Sc6PtTe2 [P-62m] was studied in DFT (PBEsol), where its volume equals 21 Å³/atom. a (010)-oriented HgTl2SnI4 surface [C2/m] (9.3 Å slab) was studied in HSE06 hybrid DFT, where its calculated smallest direct gap equals 2.889 eV. a (110)-oriented VTiSi4 surface [F222] (8.1 Å slab) was studied in DFT (PBEsol), where its work function equals 4.2 eV. In experiments on undoped MgSiO3 (enstatite, Pbca), the band gap is 8.8 eV (300 K, normal-incidence specular reflectance). Within DFT (PBEsol), Se at the Mg position in MgSiO3 post-perovskite (1 of 6 replaced) is found to have a calculated widest gap near the Fermi level of 1.896 eV and a calculated gap between filled and empty levels of 1.896 eV. Within AK13, Bi at the Si position (site 1 of 2) in two-layer pseudowollastonite (CaSiO3) (1 of 6 replaced) is found to have a net spin moment of the cell of 1 μB and a largest spin moment on one atom of 0.372 μB. Within r2SCAN+rVV10, Mn substituting for Co (site 1 of 2) in C14 TaCo2 [P63/mmc] (1 in 24) is found to have a density of states within about 0.4 eV of the Fermi level of 1.224 states/eV per atom, a spin polarisation near the Fermi level of -15.01 %, a net spin moment of the cell of 37.28 μB and a largest spin moment on one atom of 2.807 μB. Within HSE06 hybrid DFT, a (010)-oriented Ca2ScBiO6 surface [P21/c] (8.6 Å slab) is found to have an ionization energy of 7.0 eV. N at the S position (4-fold site) in Ag2V3S6Te [P-62m] (16.7% N substitution) was studied in DFT-LDA, where its density of states within about 0.4 eV of the Fermi level equals 0.514 states/eV per atom. A neutral Ti vacancy (site 3 of 3) in ZrTi5C6 [P-3m1] (48-atom cell) was studied in TASK (remark: doubtful: the cell's symmetry or starting geometry may have kept it from a lower structure), where its density of states within about 0.4 eV of the Fermi level equals 0.210 states/eV per atom. Within r2SCAN meta-GGA, Hf5MoN6 [P-6m2] is found to have a lattice constant a of 3.100 Å and a lattice constant c of 16.34 Å. Mg at the Al position in MoSi2-type Au2Al [I4/mmm] (1 of 9 replaced) was studied in r2SCAN meta-GGA, where its substitution energy equals -0.6 eV. A neutral vacant Si site (site 5 of 5) in Ge2Si9C [Cm] (calculated in a cell of 36 atoms) was studied in DFT-LDA, where its calculated gap between filled and empty levels equals 0.000 eV. Within TM, Lu at the Y position in YFeC [P42/mmc] (1 of 8 replaced) is found to have a density of states within about 0.4 eV of the Fermi level of 0.783 states/eV per atom, a spin polarisation near the Fermi level of -23.99 %, a net spin moment of the cell of 7.801 μB and a largest spin moment on one atom of 1.211 μB. a (110)-oriented Mg4Pt5Cu surface [P4/mmm] (8.3 Å slab) was studied in HSE06 hybrid DFT, where its calculated band gap equals 0.0 eV. Within r2SCAN meta-GGA, Nb at the Zr position (site 3 of 3) in Zr5Ti3N8 [P4/mmm] (20% Nb substitution) is found to have a lattice constant a of 3.153 Å, a lattice constant c of 17.77 Å, a mean distance from the doped site to its 6 nearest neighbours of 2.255 Å and a change in volume per atom of -1.494 %. a (11-20)-oriented Sr2BiI surface [R-3m] (9.7 Å slab) was studied in r2SCAN meta-GGA, where its ionization energy equals 3.7 eV.